We ran r2SCAN+U on CuMnGaO₄ [P4₁22] and found that its elastic modulus c11 is 276 GPa, its elastic modulus c12 is 110 GPa, its elastic modulus c13 is 148 GPa, its elastic modulus c33 is 239 GPa, its elastic modulus c44 is 82.3 GPa and its elastic modulus c66 is 47.8 GPa.
We ran r2SCAN on WFeIr6 [P4/mmm] and found that its elastic modulus c11 is 663 GPa, its elastic modulus c12 is 126 GPa, its elastic modulus c13 is 238 GPa, its elastic modulus c33 is 552 GPa, its elastic modulus c44 is 267 GPa and its elastic modulus c66 is 134 GPa.
When Zn₂GaAsO₆ [C2/c] is calculated with r2SCAN, the elastic modulus c46 is 8.5 GPa.
We ran r2SCAN on La₂IrGe₂ [C2/m] and found that its elastic modulus c44 is 33.6 GPa, its elastic modulus c55 is 24.5 GPa, its elastic modulus c66 is 33.1 GPa, its elastic modulus c15 is -2.7 GPa, its elastic modulus c25 is 12.9 GPa and its elastic modulus c35 is 14.0 GPa.
When Nb₃Ni [Cmmm] is calculated with r2SCAN, the elastic modulus c11 is 235 GPa, the elastic modulus c12 is 159 GPa, the elastic modulus c13 is 152 GPa, the elastic modulus c22 is 260 GPa, the elastic modulus c23 is 138 GPa and the elastic modulus c33 is 280 GPa.
We ran r2SCAN+rVV10 on C₈H₂Mn₂O₆ [R3̄] and found that its elastic modulus c15 is 0.4 GPa.
When YOsH5 [Cmcm] is calculated with r2SCAN, the elastic modulus c11 is 193 GPa, the elastic modulus c12 is 57.1 GPa, the elastic modulus c13 is 46.2 GPa, the elastic modulus c22 is 153 GPa, the elastic modulus c23 is 30.8 GPa and the elastic modulus c33 is 232 GPa.
When GaSe₂ [P1̄] is calculated with r2SCAN+rVV10, the elastic modulus c24 is -0.3 GPa, the elastic modulus c25 is 0.0 GPa, the elastic modulus c26 is 3.6 GPa, the elastic modulus c34 is -7.2 GPa, the elastic modulus c35 is 8.4 GPa and the elastic modulus c36 is -3.1 GPa.
We ran r2SCAN+rVV10 on BaSrMgSbP [Cmc2₁] and found that its elastic modulus c11 is 83.4 GPa, its elastic modulus c12 is 28.7 GPa, its elastic modulus c13 is 27.8 GPa, its elastic modulus c22 is 62.2 GPa, its elastic modulus c23 is 21.7 GPa and its elastic modulus c33 is 62.8 GPa.
When Cs₂C₃HO₃N₃·2H₂O [Imm2] is calculated with r2SCAN, the elastic modulus c11 is 25.0 GPa, the elastic modulus c12 is 17.6 GPa, the elastic modulus c13 is 8.9 GPa, the elastic modulus c22 is 40.8 GPa, the elastic modulus c23 is 11.4 GPa and the elastic modulus c33 is 79.2 GPa.
We ran r2SCAN on Mo₈P₅ [Pm] and found that its elastic modulus c46 is 1.2 GPa.
When RbP₅ [Pmc2₁] is calculated with r2SCAN+rVV10, the elastic modulus c11 is 127 GPa, the elastic modulus c12 is 7.0 GPa, the elastic modulus c13 is 2.9 GPa, the elastic modulus c22 is 39.0 GPa, the elastic modulus c23 is 12.4 GPa and the elastic modulus c33 is 42.2 GPa.